Task: estimate the DFT-LDA result for strontium-doped Hf0.5Zr0.5O2 in the polar Pca2_1 phase, Sr on 3.12% of cation sites with compensating V_O on 1.56% of O sites (zero external stress, one special quasi-random Zr16Hf15SrO63 cell, domain-wall-free switching with interchange of the spacer and polar layers) (remark: not checked against measurements).
Answer: energy barrier for polarization reversal 52.2 meV per formula unit, energy of the polarization-reversed state with respect to the starting state, for a fixed dopant arrangement 21.9 meV per formula unit and Psp (half the switching charge along c) 51.7 μC/cm²